DFT results

compound	symmetry	method	result
Zn2MnTe3	Cc	r2SCAN+rVV10	per-atom electron population of the occupied Te(5p) states 5.0; DOS-weighted average of E − E_VBM over occupied Te 5p states -2.31 eV
SrPb(CN₂)Cl₂	Cm	r²SCAN	per-atom electron population of the occupied Pb(6s) states 1.9; DOS-weighted average of E − E_VBM over occupied Pb 6s states -6.29 eV; per-atom electron population of the occupied Pb(6p) states 1.0; DOS-weighted average of E − E_VBM over occupied Pb 6p states -3.49 eV; per-atom electron population of the occupied C(2p) states 1.9; DOS-weighted average of E − E_VBM over occupied C 2p states -4.81 eV
Ba₂AcNbO₆	R-3	r²SCAN	per-atom electron population of the occupied Ba(5p) states 5.9; DOS-weighted average of E − E_VBM over occupied Ba 5p states -10.81 eV; per-atom electron population of the occupied Ac(6d) states 1.3; DOS-weighted average of E − E_VBM over occupied Ac 6d states -2.15 eV; per-atom electron population of the occupied Ac(5f) states 0.6; DOS-weighted average of E − E_VBM over occupied Ac 5f states -1.72 eV
NiSn(BO₃)₂	R-3	r2SCAN+U	per-atom electron population of the occupied Ni(3d) states 8.2; DOS-weighted average of E − E_VBM over occupied Ni 3d states -2.24 eV; per-atom electron population of the occupied Sn(5s) states 0.7; DOS-weighted average of E − E_VBM over occupied Sn 5s states -7.54 eV; per-atom electron population of the occupied Sn(5p) states 0.9; DOS-weighted average of E − E_VBM over occupied Sn 5p states -5.11 eV
SrPdPtBi₂	P2₁/m	r2SCAN+rVV10	per-atom electron population of the occupied Bi(6p) states 3.6; band center ε_6p − E_F of occupied Bi states -3.29 eV
NbPt₃Al₂	P4/mmm	r²SCAN	per-atom electron population of the occupied Nb(4d) states 4.2; band center ε_4d − E_F of occupied Nb states -2.56 eV; per-atom electron population of the occupied Pt(5d) states 9.0; band center ε_5d − E_F of occupied Pt states -4.58 eV; per-atom electron population of the occupied Al(3p) states 2.2; band center ε_3p − E_F of occupied Al states -5.45 eV
Ba2Cu2AmNbO8	P4/mmm	r2SCAN+U	per-atom electron population of the occupied Am(5f) states 6.2; DOS-weighted average of E − E_VBM over occupied Am 5f states -0.72 eV; per-atom electron population of the occupied Nb(4d) states 2.5; DOS-weighted average of E − E_VBM over occupied Nb 4d states -5.45 eV; per-atom electron population of the occupied O(2p) states 5.0; DOS-weighted average of E − E_VBM over occupied O 2p states -3.73 eV
BaCo6Ga12	R-3m	r²SCAN	per-atom electron population of the occupied Ga(4p) states 2.2; band center ε_4p − E_F of occupied Ga states -3.70 eV
LaYPt	P4/nmm	r²SCAN	per-atom electron population of the occupied La(5d) states 2.3; band center ε_5d − E_F of occupied La states -1.45 eV; per-atom electron population of the occupied La(4f) states 0.1; band center ε_4f − E_F of occupied La states -2.14 eV; per-atom electron population of the occupied Y(4d) states 2.1; band center ε_4d − E_F of occupied Y states -2.08 eV
Ag₂W₂O₇	P-1	r²SCAN	per-atom electron population of the occupied Ag(4d) states 9.8; DOS-weighted average of E − E_VBM over occupied Ag 4d states -1.97 eV; per-atom electron population of the occupied W(5d) states 3.1; DOS-weighted average of E − E_VBM over occupied W 5d states -5.20 eV; per-atom electron population of the occupied O(2p) states 4.8; DOS-weighted average of E − E_VBM over occupied O 2p states -3.71 eV
Na₃YBi₂S₆	C2/m	r²SCAN	per-atom electron population of the occupied Y(4d) states 1.7; per-atom electron population of the occupied Bi(6s) states 2.0; DOS-weighted average of E − E_VBM over occupied Bi 6s states -9.62 eV; per-atom electron population of the occupied Bi(6p) states 2.1; per-atom electron population of the occupied S(3p) states 4.9; DOS-weighted average of E − E_VBM over occupied S 3p states -1.92 eV
Ca₂Ni₂In	Immm	r²SCAN	per-atom electron population of the occupied Ni(3d) states 9.0; band center ε_3d − E_F of occupied Ni states -1.53 eV; per-atom electron population of the occupied In(5s) states 1.5; band center ε_5s − E_F of occupied In states -5.90 eV; per-atom electron population of the occupied In(5p) states 2.9; band center ε_5p − E_F of occupied In states -2.33 eV